Simulation summary

The etch step (*Si)2(*SiI)SiI + H(g) → Si-H-Si, with the radical bridging the two atoms whose bond has parted (H• breaking the Si-Si back bond) on dimerized Si(100)-(2×1) with one terminal Si-I bond per dimer atom (in-plane cell area of 1.18 nm²) was studied in r2SCAN+rVV10 (remark: includes the strain of a crowded layer), where its Si–H distance of the newly created bond at the product geometry equals 1.60 Å.

The etch step H(g) → H (on its neighbour Si), with the surface's Ge-Si parted (the first reaction of H• near the Ge-Si dimer bond of (*Si)2(*SiH)GeH) on H-terminated Si0.5Ge0.5(100)-(2×1) surface with one H per dimer atom (near the site: one Si atom starts bonded to H at 1.49, Ge at 2.38, Ge at 2.39, Ge at 2.44 Å, 1.22 nm² cell) was studied in r2SCAN+rVV10 (remark: one random arrangement of the alloy), where its equilibrium length of the newly formed Si-H bond in the optimized product structure equals 1.50 Å.